First-principles data

At the r²SCAN with half a core hole level, an O atom (neighbours In at 2.07 Å (which has 5 O), In at 2.11 Å (7 O), In at 2.27 Å (7 O), In at 2.42 Å (6 O)) in amorphous In-Ga oxide (In:Ga = 2:1) (defect-free, quenched sample 5, 1 eV broadening, energy scale calibrated to ZnO's measured peak) (remark: not checked against measurements; a learned potential made the glass) shows an absolute height of the 1st of 3 peaks in the oxygen K-edge absorption spectrum of 1.04 Mb, a X-ray absorption cross-section σ at the 2nd of 3 O K-edge peaks of 0.95 Mb and a σ_peak (O K-edge XAS, peak 3 of 3) of 0.58 Mb.
At the DFT-HSE06 level, H at an interstitial site in amorphous In-Sn-Zn oxide (In:Sn:Zn = 3:1:2 at. ratio) (145-atom cell, configuration 2, Fermi energy at the conduction band edge, ½H2 reference) (remark: a learned potential made the glass; not checked against measurements) shows a defect formation energy at the lowest-energy site, q = +1 of -1.35 eV and a formation energy at the most stable site in charge state -1 (hydride only at charge -1) of 0.98 eV.
According to r²SCAN+rVV10, the band of the antisymmetric Si-O stretch of O bonded to two Si (one mode per cell) at the reacting site before the step O-SiMe3* + Si2Cl6 → O-Si(SiCl3)Cl2* + SiMe3Cl (earlier: SiMe3(NMe2) binds at O-H and loses NMe2 as HNMe2; SiCl3 = trichlorosilyl) on α-cristobalite SiO2(101) surface with 4.9 single silanol groups per nm² (1.6 nm² supercell) has a mean internuclear distance r of the bonds taking part in the stretch of 1.626 Å and a Cartesian spring constant between the bonded atoms along the internuclear axis of 25.6 eV/Å².
According to optB88-vdW//rev-vdW-DF2, dissociation of H from adsorbed BH2OC(CH3)(CHC(CH3)(O)), leaving BHOC(CH3)(CHC(CH3)(O))* with H* also adsorbed, at Ru(10-11) (remark: the same calculation in rev-vdW-DF2 missed its lab check; a lower, chelated state may have been missed; further bonds break past the saddle) has an activation barrier relative to the adsorbed reactant of 0.01 eV.
According to r²SCAN+rVV10//rev-vdW-DF2, HCOOH* dissociation to HCOO* + H* on N(CH3)2/Mo(110) with 2.7 N(CH3)2 species/nm² (1.12 nm² surface supercell) (remark: not checked against measurements) has a reaction energy relative to isolated adsorbed species, without coadsorbate interactions of -1.52 eV.
According to DFT-r2SCAN, a Si dangling bond (backed by three O) with added S near the interface of SiO2 on the polar faces of 4H-SiC (4.6 Å into the amorphous SiO2 from interface 1, the Si face, (0001), of 4H-SiC against SiO2) (remark: one site in one model; a lower structure may be missing; the same calculation in HSE06 missed its lab check) has a thermodynamic charge-state transition energy (0/-1) measured from the valence band top of 4H-SiC of 1.42 eV.
According to RPBE on rescaled rev-vdW-DF2 geometries, Pt(111) with subsurface interstitial S (2.1 sulfur atoms per nm², in the most stable of the sites lying 2.15 to 4.3 Å under the surface) (remark: the same calculation in rev-vdW-DF2 missed its lab check on pure metals; in this small cell a structure with slid planes lies lower) has an energy change on absorbing S from H2S(g) and releasing H2(g) (negative if energetically favourable) of 2.55 eV and an E_rel with respect to S_ads of 4.10 eV.
At the optB88-vdW on rev-vdW-DF2 geometries level, an ordered monolayer of the carboxylic acid C7HF5O2 (R-COOH → RCOO* + H*, R = pentafluorophenyl, H* on a surface anion) on clean rutile TiO2(110) (surface density 2.09 molecules per nm², 2 in each cell) (remark: not checked against measurements; sensitive to the slab's thickness) shows an energy of reaction per attached molecule starting from the unfunctionalised substrate and the gas (negative if downhill) of -2.36 eV.